DFT results

When a surface Al atom (bonded to 5 O; 0.7 Å below the adsorbate-free surface's top heavy atom) beside intact adsorbed SnCl4 on bare α-Al2O3(0001) (coverage 0.73 per nm²) is calculated with HSE06 ΔSCF on r2SCAN+rVV10 geometries (remark: its lab check passed, but had no case like this; partly dissociated, with a bond stretched by over 18%; at best metastable, as a reacted form is lower), the Al 2p3/2 relative binding energy (substrate line set to zero) is -0.15 eV. When an O atom (in C4H12NO3Si; bonded to H and O; donating an H bond to O) of the adsorbed product of the step O-SiH2(NEt2)* + O3 → O-SiH2(NEtCHMe-OOOH)* (earlier: SiH2(NEt2)2 binds at O-H and loses NEt2 as HNEt2) on α-cristobalite SiO₂ (101) with silanol number αOH = 4.9 nm⁻² (single silanols) (surface coverage 0.61 nm⁻²) is calculated with r2SCAN ΔSCF on r2SCAN+rVV10 geometries (remark: its lab check passed, but had no case like this; the product may have lower forms; less sure, as electrons probably drifted into a level that the hole pulls down), the EB(O 1s) (adsorbate-free surface E_vac = 0, calibrated to one experimental line) is 539.40 eV, the O 1s relative binding energy (substrate line set to zero) is 1.42 eV and the core-hole screening contribution to the O 1s BE shift relative to the substrate signal is -0.26 eV. We ran DFT-HSE06 on a pair made of niobium substituting for hafnium and zirconium substituting for hafnium in baddeleyite-type HfO₂ (charge -1, spin 1, about C1 symmetry, nucleus: Hf with 7 O at 2.04 to 2.26 Å, 3.41 Å from the atom with the most spin) (remark: hardly checked against measurements for such a metal; the isotropic part lacks core polarization) and found that its hafnium-177 hyperfine interaction tensor eigenvalue closest to zero is 5.40 MHz, its ¹⁷⁷Hf principal hyperfine coupling constant (middle by magnitude) is 5.75 MHz and its largest-magnitude principal value of the ¹⁷⁷Hf hyperfine tensor is 5.85 MHz. We ran RPBE on r2SCAN geometries on manganese diffusing interstitially in Ta [P4₂/mnm, No. 136] (remark: not checked against measurements; activation energies built on it missed their lab check) and found that its migration energy along [001] is 1.28 eV and its activation energy for migration in three dimensions is 1.32 eV.